Simulation summary

Within PBEsol on HSE06 geometries, a Sr-on-Zr substitution adjacent to a C-on-O substitution in monoclinic ZrO2 (charge +1, spin 1/2, on the O site with 3 Zr at a mean 2.09 Å, about C1 symmetry, nucleus: O with 1 C at 1.35 Å, 2 Zr at 2.12 to 2.66 Å and 1 Sr at 2.34 Å, 1.35 Å from the atom with the most spin) (remark: this charge is never the stable one) is found to have an isotropic ¹⁷O hyperfine coupling a of -6.34 MHz, an axial ¹⁷O hyperfine coupling b (A∥ = a + 2b) of -17.1 MHz, a quadrupole coupling eQVzz/h of ¹⁷O of -6.93 MHz and a net spin on the atom (in its Voronoi cell) of 0.109 electrons.
A Zn-on-Al substitution adjacent to a Hf-on-Al substitution in alpha-Al2O3 (space group R-3c) (charge -1, spin 1/2, about C1 symmetry, nucleus: O with 2 Al at 1.78 to 1.88 Å, 1 Zn at 1.96 Å and 1 Hf at 2.13 Å, 2.13 Å from the atom with the most spin) was studied in HSE06, where its isotropic ¹⁷O hyperfine coupling a equals -11.3 MHz, its axial ¹⁷O hyperfine coupling b (A∥ = a + 2b) equals -3.80 MHz, its quadrupole coupling eQVzz/h of ¹⁷O equals 2.47 MHz, its field-gradient asymmetry η equals 0.52, its net spin on the atom (in its Voronoi cell) equals 0.044 electrons and its net s spin on the atom (in its PAW sphere) equals 0.001 electrons.